DFT results

When the reaction C4H11O3Si* + H2O → Si(nBu)(OH)3 + OH* at a full inhibitor layer of butyltrihydroxysilane (bound by Si(nBu)(OH)3 + OH* → SiC4H11O3* + H2O; 4.2 per nm²) on amorphous HfO$_2$ with 6.7 OH/nm² (in-plane cell area 1.19 nm², pressure of the gas 10 Pa) is calculated with transition-state theory on HSE06-D3(BJ)//r²SCAN+rVV10 (remark: r2SCAN+rVV10 missed its lab check on layers' densities and losses; one patch of a glass that a learned potential made; the reference surface relaxed to a lower form), the k$_B$ T² d ln k$_{des}$/dT for the gaseous product at 250 °C is 1.21 eV and the log10 of the rate coefficient for desorption of the gaseous product in s⁻¹ at 250 °C is 9.5.